When YPt2Ge2 (P4/nmm) is calculated with DFT (PBEsol) (remark: without LO-TO splitting), the ω_max(Γ) is 265 cm-1.
We ran DFT (PBEsol) on the ScMnGe(001) surface (P4/nmm) (13.4 Å thin film) and found that its work function is 3.2 eV.
When a neutral Cl vacancy (V_Cl) in CsZnInCl6 (P312) (simulation box of 27 atoms) is calculated with HSE06 hybrid DFT, the theoretical largest spacing between adjacent energy levels near the Fermi level is 2.372 eV, the theoretical E_LUMO − E_HOMO is 1.401 eV, the total spin magnetic moment of the cell is 1 μB and the maximum spin magnetic moment on a single atom is 0.416 μB.
When the (10-10) surface of Ca2Pd (P-62m) (13.6 Å film) is calculated with r2SCAN meta-GGA, the average nearest-neighbor distance ⟨dNN⟩ is 2.943 angstrom, the distance between the top and bottom atomic planes of the slab is 12.56 angstrom and the shortest interatomic distance d_min is 2.761 angstrom.
We ran HISS on a Li-for-Si substitution (Li_Si) (site 2 of 3) in HP2-silicon disulfide (1 in every 12 substituted) (remark: doubtful) and found that its theoretical largest spacing between adjacent energy levels near the Fermi level is 2.071 eV.
When the (110) surface of Zr3Nb2N5 (C2/m) (12.0 Å film) is calculated with HSE12, the work function is 3.4 eV.
When a Ge-for-P substitution (Ge_P) (site 3 of 3) in Ga8P7As (Fmm2) (1 in every 14 substituted) is calculated with HSE06 hybrid DFT, the theoretical largest spacing between adjacent energy levels near the Fermi level is 1.457 eV and the theoretical E_LUMO − E_HOMO is 0.000 eV.
When UNi2P2 (I4/mmm) is calculated with r2SCAN-L, the density of states N(E) averaged over approximately EF ± 0.4 eV is 0.877 states/eV per atom, the spin polarization near the Fermi level is 32.10 % and the maximum spin magnetic moment on a single atom is 2.078 μB.
When a Co-for-Fe substitution (Co_Fe) (site 1 of 2) in Fe6AlGe (P-6m2) (1 in every 18 substituted) is calculated with HSE06 hybrid DFT, the density of states N(E) averaged over approximately EF ± 0.4 eV is 0.375 states/eV per atom, the spin polarization near the Fermi level is -33.44 %, the total spin magnetic moment of the cell is 48.31 μB and the maximum spin magnetic moment on a single atom is 2.964 μB.
When a neutral S vacancy (V_S) in SnSCNF (Pnma) (40-atom supercell, referenced to the pure elements) is calculated with r2SCAN+rVV10 (remark: doubtful: it includes the strain energy of another functional's geometry), the energy of formation is 1.4 eV.
We ran DFT (PBEsol) on neutral antisite Ge on the Co sublattice (Ge_Co) (next to 7 Co and 6 Ge) in Co5Ge3 (Cmmm) (simulation box of 32 atoms) (remark: doubtful) and found that its total spin magnetic moment of the cell is 0.578 μB.
When PdAu6In (Fmmm) is calculated with HSE06 hybrid DFT, the cell volume per atom is 18 Å3/atom.
When a Mn-for-Hf substitution (Mn_Hf) in HfPt3Pd4 (C2/m) (1 in every 4 substituted) is calculated with r2SCAN meta-GGA, the substitutional energy is 2.5 eV.
We ran r2SCAN+D3(BJ) on the YSc2Pd3(110) surface (P4/mmm) (9.4 Å thin film) and found that its surface formation energy is 1.5 J/m².
When the Ir2NiO6(001) surface (P42/mnm) (13.9 Å thin film) is calculated with HISS, the maximum spin magnetic moment on a single atom is 1.723 μB.
When the PdSnS(001) surface (P213) (12.2 Å thin film) is calculated with r2SCAN meta-GGA, the valence band maximum below the vacuum level is 5.1 eV.